| compound | space group | case | theory | remark | result |
|---|---|---|---|---|---|
| decomposition of surface-bound CH₃CH₂CH₂ to surface-bound CH₃CH₂CH and hydrogen adatom on Ni(111) | - | - | rev-vdW-DF2 | not checked against measurements | reaction energy (each species adsorbed separately) -0.28 eV |
| clean (-111)-oriented monoclinic HfO₂ surface | - | N atom (bonded to 2 C and Hf; one of 2 alike) of intact adsorbed Hf(NEtMe)4, coverage = 0.76/nm2 | r2SCAN on r2SCAN+rVV10 geometries | - | Bader charge of N (ground state) -1.27 e; Bader charge of N (with the core hole, counting its charge) -1.20 e; adsorbate's gain of Bader electrons with the core hole (which overstates the charge transfer) 0.18; range of the initial-state N 1s shifts over the like atoms (highest less lowest) 0.35 eV |
| InP | F-43m, cubic | glide on (111) with slip vector 1/6[11-2], slip between the narrowly spaced planes (glide set), 3% out-of-plane compression, p–V-type work against that constant normal stress counted | PBEsol on r2SCAN geometries | not checked against measurements | unstable stacking fault energy (relaxed only along the normal) 1228 mJ/m²; fault energy after the whole slip (relaxed only along the normal) 25.9 mJ/m² |
| H⁺ bound to O at the 180° (100) domain wall in orthorhombic Pca2_1 HfO₂ | - | same tetragonal distortion in both domains, no polar-layer offset, q = +1, defect at nonpolar parent coordinates (0.25, 0.75, 0.25), 3-coordinate O site, 51 Å² of DW per defect, DW motion without O leaving its cation tetrahedron | r2SCAN on r2SCAN+rVV10 geometries | not checked against measurements; depends on the cell's width | barrier for the same area of wall without the defect 0.321 eV |
| reaction W((CH3)3CN)2(N(CH3)2)2* + O* → W(CH3C(CH2)(CH3)N)((CH3)3CN)(N(CH3)2)2* + OH* on W(110) | - | - | harmonic transition-state theory on RPBE//rev-vdW-DF2 | - | log10 of the forward rate constant in s⁻¹ (200 °C, per site at unit coverages) -3.6; log10 of the forward rate constant in s⁻¹ (300 °C, per site at unit coverages) -0.8; log10 of the forward rate constant in s⁻¹ (400 °C, per site at unit coverages) 1.2; log10 of the backward rate constant in s⁻¹ (300 °C, per site at unit coverages) 5.7 |
| dissociation step *BHOH → *BH + *OH on the (0001) facet of Ru | - | - | r2SCAN+rVV10//rev-vdW-DF2 | the same calculation in rev-vdW-DF2 missed its lab check; a bond is so stretched that an adsorbate may be little more than its pieces | activation barrier from the adsorbed reactant 1.70 eV |
| shorted SrRuO₃(001)/BaTiO₃(001)/SrRuO₃(001) MFM stack (tetragonal P4mm ferroelectric, RuO₂ electrode termination) | - | 17 cation planes thick, ending in BaO, cubic perovskite SrRuO3 strained to fit the film, abrupt single-domain model, with Pb in place of all the outermost cations at its top interface, polarized toward the top interface | r2SCAN+rVV10 | not checked against measurements; sensitive to spin | out-of-plane electric field in the film (negative if it opposes the polarization) -2.3 MV/cm |
| the gas-phase dissociative ionization e⁻ + SiH2(OMe) → SiH2⁺ + OCH3 + 2 e⁻ | - | - | CCSD(T)//ωB97X-D3(BJ) | not checked against measurements | thermochemical threshold energy at 0 K 12.83 eV |